{"formula": "Si dangling bond (backed by two N and one O) with added SH near the interface of Si4O5N2 on Si(001)", "case": "a-Si4O5N2 side of interface 1, d = 1.9 Å", "xc": "HISS", "remark": "one site in one model; the site was built around H, so may be tight; a lower structure may be missing; not checked against measurements", "binding energy (positive if bound) relative to a free SH radical, charge 0 before and after [eV]": 3.41, "binding energy (positive if bound) relative to a free SH radical (Fermi level at the VBM of Si) [eV]": 2.12, "binding energy (positive if bound) relative to a free SH radical (Fermi level at mid-gap of Si) [eV]": 2.83, "binding energy (positive if bound) relative to a free SH radical (Fermi level at the CBM of Si) [eV]": 3.41}